Q: What does LAK give for Lu2S2Te (Immm)?
A: The electron band mass is 0.36 m_e.

Q: What does r2SCAN meta-GGA give for NaHgPS4 (I-4)?
A: The electron band mass is 0.49 m_e.

Task: estimate the AK13 result for Ga5PAs3Sb (Imm2).
Answer: electron band mass 0.09 m_e

Q: What does DFT (PBEsol) give for Sn2SrTe3 (P-3m1)?
A: The electron band mass is 0.16 m_e.

Task: estimate the WC result for RbIrS2 (R-3m).
Answer: electron band mass 0.36 m_e

Q: What does DFT-LDA give for Al3PAsSb (Cm) (remark: doubtful)?
A: The electron band mass is 0.33 m_e.

Q: What does r2SCAN meta-GGA give for Sn3SrTe3Se (Amm2)?
A: The electron band mass is 0.10 m_e.

Task: estimate the DFT-LDA result for AgSeO3 (P21/m).
Answer: electron band mass 2.88 m_e

Task: estimate the DFT (PBEsol) result for SnB2TiO6 (R-3) (remark: doubtful).
Answer: electron band mass 1.78 m_e

Task: estimate the rVV10 result for SnPb2Cl6 (R-3m).
Answer: electron band mass 0.62 m_e

Q: What does r2SCAN meta-GGA give for NaSbO2 (C2/c)?
A: The electron band mass is 0.40 m_e.

Q: What does r2SCAN meta-GGA give for Cs2SbOF5 (I4mm)?
A: The electron band mass is 0.77 m_e.

Q: What does mBEEF give for Sr5CdO6 (C2/m)?
A: The electron band mass is 0.42 m_e.

Task: estimate the DFT (PBEsol) result for ZnBeSi2Sb3P (P1).
Answer: electron band mass 0.42 m_e

Task: estimate the rVV10 result for TiAs2O6Br2 (P-3).
Answer: electron band mass 1.01 m_e

Task: estimate the DFT (PBEsol) result for GeSi7C8 (R3m).
Answer: electron band mass 0.49 m_e